Calculated properties

DFT (PBE) predicts that Al2RuMo5 (P-4m2, no. 115) (remark: doubtful) has a N(E) within ~0.2 eV of EF of 0.590 states/eV per atom.
DFT (PBEsol) predicts that Fe5CoPtNi (P4/mmm) (+1.6% uniaxial strain along [010], other dimensions held) has a N(E) within ~0.2 eV of EF of 0.997 states/eV per atom, a spin polarisation near the Fermi level of -48.15 %, a largest local magnetic moment (spin contribution) of 2.638 Bohr magnetons, an E_strained − E_unstrained of 1.605 meV per atom and a uniaxial stress (+ tensile, − compressive) of 3.536 GPa.
DFT (PBE) gives Al6RhCo (P-6m2, no. 187) a N(E) within ~0.2 eV of EF of 0.209 states/eV per atom.
DFT (PBE) predicts that V2SSe3 (P3m1, no. 156) (in the W2SSe3 lattice) has a N(E) within ~0.2 eV of EF of 0.304 states/eV per atom, a spin polarisation near the Fermi level of -28.63 % and a largest local magnetic moment (spin contribution) of 1.226 Bohr magnetons.
DFT-LDA gives a 2D sheet of SnMoSe4 a N(E) within ~0.2 eV of EF of 0.566 states/eV per atom.
PBE+D4 predicts that CdAgMg2 (Fm-3m, no. 225) (+2% [111] uniaxial strain) has a N(E) within ~0.2 eV of EF of 0.277 states/eV per atom and a mean Fermi velocity ⟨vF⟩ of 12.56 10⁵ m/s.
DFT (PBE) predicts that CoNiCuSn (P21/m) has a N(E) within ~0.2 eV of EF of 0.973 states/eV per atom, a spin polarisation near the Fermi level of -49.50 % and a largest local magnetic moment (spin contribution) of 1.211 Bohr magnetons.
DFT (PBEsol) predicts that Al5Ti3 (Pmmm, no. 47) (under biaxial strain of +3% in the (010) plane) has a N(E) within ~0.2 eV of EF of 0.656 states/eV per atom, an E_strained − E_unstrained of 18.38 meV per atom and a mean in-plane stress (negative in compression) of 5.879 GPa.
PW91 gives Mo2CoAl (F-43m) (on the lattice of Cr2CoAl) (remark: doubtful) a N(E) within ~0.2 eV of EF of 0.443 states/eV per atom.
DFT (PBE) gives PtCoO2 (R-3m) (-1.5% biaxial strain in the (0001) plane) (remark: doubtful) a N(E) within ~0.2 eV of EF of 0.221 states/eV per atom.
DFT (PBEsol) predicts that Cu2LaBaO6 (P4/mmm, no. 123) (remark: doubtful) has a N(E) within ~0.2 eV of EF of 0.389 states/eV per atom.
DFT (PBEsol) predicts that PdCo3 (R-3m, no. 166) has a N(E) within ~0.2 eV of EF of 1.123 states/eV per atom, a mean Fermi velocity ⟨vF⟩ of 2.982 10⁵ m/s, a spin polarisation near the Fermi level of -70.83 % and a largest local magnetic moment (spin contribution) of 1.734 Bohr magnetons.
DFT-LDA predicts that MoNbS3Se (P3m1, no. 156) (under biaxial strain of +1.2% in the (0001) plane) has a N(E) within ~0.2 eV of EF of 0.460 states/eV per atom.
DFT (PBEsol) gives NiCoRuSi6 (I4mm, no. 107) (pressurized to 3 GPa) a N(E) within ~0.2 eV of EF of 0.355 states/eV per atom.
PBE+rVV10L predicts that Pd4SiGe3 (I4mm, no. 107) (-0.8% [100] uniaxial strain) has a N(E) within ~0.2 eV of EF of 0.260 states/eV per atom, an E_strained − E_unstrained of 0.617 meV per atom and a uniaxial stress (+ tensile, − compressive) of -1.572 GPa.
r2SCAN meta-GGA gives Cd2K4CS2 (P4/mmm, no. 123) (pressurized to 1.5 GPa) a N(E) within ~0.2 eV of EF of 0.445 states/eV per atom.
PW91 predicts that NiTeSe (P3m1, no. 156) has a N(E) within ~0.2 eV of EF of 0.485 states/eV per atom and a mean Fermi velocity ⟨vF⟩ of 5.197 10⁵ m/s.
LDA (VWN) gives ThZn2 (P6/mmm) a N(E) within ~0.2 eV of EF of 1.077 states/eV per atom and a mean Fermi velocity ⟨vF⟩ of 3.350 10⁵ m/s.
DFT-LDA gives WTaO4 (Cmmm, no. 65) a N(E) within ~0.2 eV of EF of 0.460 states/eV per atom.
r2SCAN meta-GGA gives PtIrSi2 (Pmn21) a N(E) within ~0.2 eV of EF of 0.123 states/eV per atom.
PBE+D3(BJ) predicts that a 2D sheet of In6SSe2Te6 (in the Sb6SSe2Te6 lattice) has a N(E) within ~0.2 eV of EF of 0.344 states/eV per atom.
DFT (PBEsol) gives Nb2Ti2CN3 (Pmmm, no. 47) (+0.5% [010] uniaxial strain) a N(E) within ~0.2 eV of EF of 0.400 states/eV per atom, an E_strained − E_unstrained of 0.446 meV per atom and a uniaxial stress (+ tensile, − compressive) of 3.180 GPa.
DFT (PBEsol) gives CdNiSb3 (I4mm, no. 107) (in the PtCdSb3 lattice) (remark: doubtful) a N(E) within ~0.2 eV of EF of 0.591 states/eV per atom.
DFT (PBE) gives NiCoMoSi6 (P3m1, no. 156) a N(E) within ~0.2 eV of EF of 0.321 states/eV per atom.
DFT (PBEsol) gives HfTiSi2 (P21/m) (-0.8% biaxial strain in the (001) plane) a N(E) within ~0.2 eV of EF of 0.273 states/eV per atom, an E_strained − E_unstrained of 1.977 meV per atom and a mean in-plane stress (negative in compression) of -2.364 GPa.
r2SCAN+D3(BJ) predicts that SnCuO2 (P4mm, no. 99) (pressurized to 2 GPa) has a N(E) within ~0.2 eV of EF of 0.383 states/eV per atom and a mean Fermi velocity ⟨vF⟩ of 3.897 10⁵ m/s.
MS2 predicts that zinc-blende GaBi (F-43m) has a N(E) within ~0.2 eV of EF of 0.099 states/eV per atom.
r2SCAN+SOC predicts that IrRhPt6 (P-6m2) has a N(E) within ~0.2 eV of EF of 1.556 states/eV per atom.
DFT-LDA predicts that Al4PSb3 (Cmmm) has a N(E) within ~0.2 eV of EF of 0.478 states/eV per atom.
revPBE gives L10 PdPt (P4/mmm) a N(E) within ~0.2 eV of EF of 1.938 states/eV per atom and a mean Fermi velocity ⟨vF⟩ of 3.121 10⁵ m/s.
DFT (PBEsol) predicts that Al3NiRu2 (Cmmm, no. 65) (under biaxial strain of +0.75% in the (001) plane) (remark: doubtful: the average over energy may be far from the value at the Fermi level itself, and can even change the other way) has a N(E) within ~0.2 eV of EF of 0.271 states/eV per atom.
r2SCAN meta-GGA gives ZrMoC2 (P4/mmm) (+0.75% biaxial strain in the (001) plane) a N(E) within ~0.2 eV of EF of 0.417 states/eV per atom, a mean Fermi velocity ⟨vF⟩ of 6.454 10⁵ m/s and a mean in-plane stress (negative in compression) of 4.745 GPa.